Mo(110)-(2×1)-O surface, 0.5 ML O in threefold hollows, band of the bend of OH bonded to three Mo (mixed with the Mo-O stretch of OH bonded to three Mo; the lower in wavenumber of 2 such; one mode per cell) at the reacting site after the step H2O → OH* + H* (H2O dissociates at a bond to H), cell area 1.1 nm² / PBEsol (remark: not checked against measurements; the product may have lower forms) / IR intensity per cell from the dynamic dipole normal to the surface: 4.9 km/mol